DFT results

- MgNi4Rh in F-43m: r²SCAN theoretical band gap 0.00 eV
- Sc2LiTe3 in Immm: r2SCAN+rVV10 L* (CIELAB colour) 62, colour parameter a* 0.00, colour coordinate b* -8, C*ab 8
- La2LiTe4 in P21/m: r2SCAN+rVV10 density of states at the Fermi energy 0.10 per eV per atom
- AgNO3 in R3m: r²SCAN splitting of the top two valence bands 0.52 eV